First-principles data

Crystal, Symmetry, Case, Functional, Remark, Spin density integrated over the atom's Voronoi cell [electrons]
4H-SiC, P63mc, "C on Si's site next to Cl on C's site, 4H polytype, charge +2, spin 1/2, on the hexagonal site of Si and the quasi-cubic site of C, about Cs symmetry, nucleus: Si with 4 C at 1.90 to 1.98 Å, 3.2 Å from the atom with the most spin", r²SCAN on HSE06 geometries, -, 0.043
monoclinic HfO2, "P21/c, No. 14", "substitutional Tc on the Hf site, charge +2, spin 1/2, about C1 symmetry, nucleus: Hf with 7 O at 2.02 to 2.27 Å, 3.32 Å from the atom with the most spin", HSE06 hybrid DFT, -, 0.001
c-elemental silicon, -, "In–C defect pair (In_{Si}–C_{Si}), charge 0, spin 1/2, about Cs symmetry, nucleus: Si with 4 Si at 2.36 Å, 3.78 Å from the atom with the most spin, mean of 2 alike, the higher in isotropic coupling's size of 2 such", PBEsol on HSE06 geometries, the cell is far too small for this state, 0.018
hafnium zirconate, No. 7, "Ga–F defect pair (Ga_{Hf}–F_{O}), polar orthorhombic phase, Hf and Zr in alternate (001) planes, charge -1, spin 1/2, on the O site with 2 Hf and 1 Zr at a mean 2.11 Å, about C1 symmetry, nucleus: Zr with 7 O at 2.01 to 2.30 Å, 3.45 Å from the atom with the most spin", r²SCAN on HSE06 geometries, this charge is never the stable one, 0.011
m-zirconium(IV) oxide, -, "Ta–Mg defect pair (Ta_{Zr}–Mg_{Zr}), charge -2, spin 1/2, about C1 symmetry, nucleus: Zr with 7 O at 1.98 to 2.37 Å, 3.87 Å from the atom with the most spin", r²SCAN on HSE06 geometries, -, 0.042